Simulation summary

- LiNbO3-type lithium tantalate, P(Li) center: HSE06 hybrid DFT (remark: this charge state isn't settled) d_min(P–O), q = +4 1.70 angstrom, P off-site displacement, q = +4 0.33 angstrom, d_min(P–O), q = +2 1.60 angstrom, P off-site displacement, q = +2 1.25 angstrom